Computed values

## clean β-Si₃N₄(0001) surface, surface Si atom (bonded to 3 N, and to O of the adsorbate; 0.3 Å below the adsorbate-free surface's top heavy atom; Si-N 1.61 to 1.78 Å, Si-adsorbate O 1.83 Å) beside intact adsorbed hexafluoroacetylacetone (enol), adsorbate coverage of 0.67 per nm²
r2SCAN ΔSCF on r2SCAN+rVV10 geometries results
remark: its lab check passed, but had no case like this; the surface is metastable, as it has a lower form; at best metastable, as a reacted form is lower
Si 2p3/2 core ionization energy (relative to the vacuum level of the surface with no adsorbate, calibrated using one experimental peak): 107.36 eV
binding energy offset of the silicon 2p3/2 photoemission peak from the substrate's own peak: 0.55 eV
Si 2p3/2 initial-state shift vs. the substrate line: 0.46 eV
screening component of the substrate-referenced silicon 2p3/2 binding-energy shift: 0.09 eV